First-principles data

Q: What does r2SCAN give for a nearest-neighbor C_S–Ti_Mo pair in molybdenite (MoS₂) in P6₃/mmc (2H polytype, at the measured lattice, charge -1, Cs symmetry, atom: the defect's C, with 2 Mo, 1 Ti and 1 S as neighbours)?
A: The on-site IFC along the stiffest principal axis (rest of the lattice fixed) is 16.6 eV/Å², the on-site IFC (intermediate axis, other atoms fixed) is 15.7 eV/Å² and the on-site force constant along the softest direction (all other atoms fixed) is 7.99 eV/Å².

Q: What does r2SCAN give for a nearest-neighbor C_O–N_O pair in monoclinic HfO₂ (charge +1, at a 3-fold site of O, C1 symmetry, atom: the defect's C, with 1 N and 3 Hf as neighbours)?
A: The on-site IFC along the stiffest principal axis (rest of the lattice fixed) is 56.6 eV/Å², the on-site IFC (intermediate axis, other atoms fixed) is 10.2 eV/Å² and the on-site force constant along the softest direction (all other atoms fixed) is 8.74 eV/Å².

Q: What does r2SCAN give for a nearest-neighbor C_O–Hᵢ pair in beta-Ga₂O₃ (charge +1, at a 3-fold site of O, C1 symmetry, atom: the defect's H, with 1 O as neighbours)?
A: The on-site IFC along the stiffest principal axis (rest of the lattice fixed) is 18.8 eV/Å², the on-site IFC (intermediate axis, other atoms fixed) is 6.67 eV/Å², the on-site force constant along the softest direction (all other atoms fixed) is 6.25 eV/Å² and the EZP(H) − EZP(D) in the harmonic approximation is 87 meV.

Task: estimate the r2SCAN result for B on Si's site next to interstitial C in 4H-SiC in P63mc (4H polytype, charge +1, Cs symmetry, atom: the defect's B, with 3 C as neighbours).
Answer: on-site IFC along the stiffest principal axis (rest of the lattice fixed) 46.2 eV/Å², on-site IFC (intermediate axis, other atoms fixed) 27.4 eV/Å² and on-site force constant along the softest direction (all other atoms fixed) 12.9 eV/Å²

Q: What does r2SCAN give for N on O's site next to Si on Ga's site in InGaZnO4 in P2/m (Ga and Zn ordered in rows, charge +2, C1 symmetry, atom: the defect's N, with 1 O, 1 Si, 1 Ga and 1 Zn as neighbours)?
A: The on-site IFC along the stiffest principal axis (rest of the lattice fixed) is 29.3 eV/Å², the on-site IFC (intermediate axis, other atoms fixed) is 14.3 eV/Å² and the on-site force constant along the softest direction (all other atoms fixed) is 12.6 eV/Å².

Task: estimate the r2SCAN result for a nearest-neighbor Cᵢ–Nᵢ pair in Si (charge -1, Cs symmetry, atom: the defect's C, with 3 Si as neighbours).
Answer: on-site IFC along the stiffest principal axis (rest of the lattice fixed) 50.5 eV/Å², on-site IFC (intermediate axis, other atoms fixed) 21.3 eV/Å² and on-site force constant along the softest direction (all other atoms fixed) 2.65 eV/Å²

Task: estimate the r2SCAN result for a nearest-neighbor Nb_Zr–Hᵢ pair in monoclinic ZrO₂ in P2₁/c (charge -1, C1 symmetry, atom: the defect's H, with 1 Nb, 3 O and 1 Zr as neighbours).
Answer: on-site IFC along the stiffest principal axis (rest of the lattice fixed) 11.0 eV/Å², on-site IFC (intermediate axis, other atoms fixed) 5.32 eV/Å², on-site force constant along the softest direction (all other atoms fixed) 3.03 eV/Å² and EZP(H) − EZP(D) in the harmonic approximation 68 meV

Task: estimate the r2SCAN result for a nearest-neighbor Ge_Al–Hᵢ pair in corundum (Al₂O₃) (charge -1, C3 symmetry, atom: the defect's H, with 1 Ge and 1 Al as neighbours).
Answer: on-site IFC along the stiffest principal axis (rest of the lattice fixed) 24.2 eV/Å², on-site IFC (intermediate axis, other atoms fixed) 5.00 eV/Å², on-site force constant along the softest direction (all other atoms fixed) 4.99 eV/Å² and EZP(H) − EZP(D) in the harmonic approximation 87 meV

Task: estimate the r2SCAN result for a nearest-neighbor S_O–Oᵢ pair in alpha-quartz SiO₂ (charge 0, C1 symmetry, atom: the defect's O, with 1 Si and 1 S as neighbours).
Answer: on-site IFC along the stiffest principal axis (rest of the lattice fixed) 40.0 eV/Å², on-site IFC (intermediate axis, other atoms fixed) 19.7 eV/Å² and on-site force constant along the softest direction (all other atoms fixed) 4.20 eV/Å²

Task: estimate the r2SCAN result for Alᵢ in aluminum nitride (AlN) (charge +1, Cs symmetry, atom: the defect's Al, with 3 N and 6 Al as neighbours).
Answer: on-site IFC along the stiffest principal axis (rest of the lattice fixed) 31.4 eV/Å², on-site IFC (intermediate axis, other atoms fixed) 25.8 eV/Å² and on-site force constant along the softest direction (all other atoms fixed) 23.1 eV/Å²

Task: estimate the r2SCAN result for a nearest-neighbor Hᵢ–Hᵢ pair in C in Fd3̄m (charge 0, C3v symmetry, atom: the defect's H with the longer distance to its nearest C, with 2 C as neighbours).
Answer: on-site IFC along the stiffest principal axis (rest of the lattice fixed) 50.6 eV/Å², on-site IFC (intermediate axis, other atoms fixed) 3.97 eV/Å², on-site force constant along the softest direction (all other atoms fixed) 3.92 eV/Å² and EZP(H) − EZP(D) in the harmonic approximation 102 meV

Task: estimate the r2SCAN result for B_Si in hafnon (HfSiO₄) (charge -1, D2d symmetry, atom: the defect's B, with 4 O as neighbours).
Answer: on-site IFC along the stiffest principal axis (rest of the lattice fixed) 25.5 eV/Å², on-site IFC (intermediate axis, other atoms fixed) 20.9 eV/Å² and on-site force constant along the softest direction (all other atoms fixed) 20.7 eV/Å²

Q: What does r2SCAN give for Nᵢ in ordered Hf₀.₅Zr₀.₅O₂ in Pc (polar orthorhombic phase, Hf and Zr in alternate (001) planes, charge 0, at a 3-fold site of O, C1 symmetry, atom: the defect's N, with 1 O, 1 Hf and 2 Zr as neighbours)?
A: The on-site IFC along the stiffest principal axis (rest of the lattice fixed) is 43.7 eV/Å², the on-site IFC (intermediate axis, other atoms fixed) is 19.4 eV/Å² and the on-site force constant along the softest direction (all other atoms fixed) is 5.94 eV/Å².

Task: estimate the r2SCAN result for a nearest-neighbor C_Si–Hf_Si pair in beta-Si₃N₄ (charge -2, C1 symmetry, atom: the defect's C, with 2 N and 1 Si as neighbours).
Answer: on-site IFC along the stiffest principal axis (rest of the lattice fixed) 65.4 eV/Å², on-site IFC (intermediate axis, other atoms fixed) 42.7 eV/Å² and on-site force constant along the softest direction (all other atoms fixed) 11.5 eV/Å²